Simulation summary

- Hf₂Pd₃ in Cmcm, no. 63: r2SCAN meta-GGA g(EF) 0.45 per eV per atom
- Sc2RuCu in P4/mmm: r2SCAN meta-GGA Ru NQCC (absolute value) 68.4 MHz, Ru NQR frequency ν_NQR (highest line) 20.5 MHz, Vzz(Cu) -1.72 ×10²¹ V/m², copper electric field gradient (EFG) asymmetry parameter 0.00, Cu NQCC (absolute value) 9.15 MHz, Cu NQR frequency ν_NQR (highest line) 4.58 MHz
- Pd₄CuSn in C2/m, no. 12: r2SCAN meta-GGA 400–700 nm absorption cross section per volume of a sphere in water in the small-particle limit 23 μm²/μm³, 700–1350 nm absorption cross section per volume of a sphere in water in the small-particle limit 5.0 μm²/μm³
- ScCuSi in Pnma, no. 62: r2SCAN meta-GGA ρλ figure of merit along the worst transport axis 56.6 ×10⁻¹⁶ Ω m²